Formula & Space group & System & Method & Remark & Result \\
\hline
4H-SiC & P63mc & vacancy of Si next to interstitial F, on the hexagonal site of Si, net spin 0 μB at charge +1 and 1 μB at charge 0 & r2SCAN & the same atoms are lower as another defect; the spin is unsure; such values missed their lab check & emission FWHM at 0 K for electron capture in charge state +1 0.30 eV \\
monoclinic hafnium dioxide & - & La–C complex (LaHf–CO), on the O site with 4 Hf neighbours at a mean 2.20 Å, net spin 0 μB at charge -1 and 1 μB at charge -2, in a metastable form at charge -1 & HISS & a lower electronic state was found; the host also self-traps holes; such values missed their lab check & emission bandwidth at 0 K for hole capture by a center of charge -2 0.48 eV \\